Calculated properties

Within r²SCAN+D3(BJ), Mo3SnS7Te [P3m1] (+0.5% uniaxial strain along [1-100]) is found to have a minimum optical phonon frequency ω_min at the Γ point (imaginary modes negative) of 15.85 1/cm.
NbZnPt2 [P4/mmm] was studied in PBEsol, where its minimum optical phonon frequency ω_min at the Γ point (imaginary modes negative) equals 52.98 1/cm.